Computed values

crystal, symmetry, theory, remark, result
(010) Ba₈Hf₃Sb₄O₂₄ surface, Cmmm, r²SCAN, -, ionization potential 5.01 eV
GdBi₁₇Sb₆Se₃₆, Pm, HSE06, -, calculated band gap 1.17 eV
(H₃O)₂(NO₂)(NO₃)₃, P2₁, r2SCAN+rVV10, -, net magnetic moment 0.00 μB per atom
(100) LuScCu₄ surface, F4̄3m, r²SCAN, -, adsorption energy of whole CH4 in r2SCAN -0.32 eV
BaFe6Co6B6, R-3m, r²SCAN, -, density 7.33 g/cm³; cohesive energy 5.16 eV/atom; states at Fermi level 0.565 per eV per atom
CuBe₂AlTe₄, I4̄, HSE06, -, calculated band gap 2.39 eV
Mg₂Si₅C₅O₄, P3m1, r2SCAN+rVV10, -, net magnetic moment 0.00 μB per atom
(101̄2) Ta₂VC₃ surface, P3̄m1, r²SCAN, -, surface energy 1.54 J/m²
aluminium orthovanadate (AlVO₄), Cmcm, r²SCAN, -, bulk modulus 122 GPa
Li₂Mg₃BeIn₂Te₈, C2, "the study of doping limits (r2SCAN+rVV10, against HSE06's band edges)", -, p-type doping limit above the valence-band top 1.01 eV; n-type doping limit below the conduction-band bottom 1.07 eV; lower doping limit 1.01 eV
Cu₁₁As, P4/mmm, r²SCAN, -, net magnetic moment 0.00 μB per atom
(112̄2) SrLu₂Ga₂OS₆ surface, P312, r2SCAN+rVV10, perhaps lowered by a distortion, surface energy 0.69 J/m²
MnCo2As, Fm-3m, r²SCAN, -, formation energy -0.19 eV per atom
(010) α-bismuth sesquioxide surface, P2₁/c, r²SCAN, -, ionization potential 5.26 eV
Cd₇SnP₁₆, P1, r2SCANh, -, calculated band gap with spin-orbit coupling 1.26 eV; density 4.13 g/cm³; energy above competing phases 46 meV/atom
Rb₃GdSc₂O₆, I4̄2d, r²SCAN, -, formation energy -2.84 eV per atom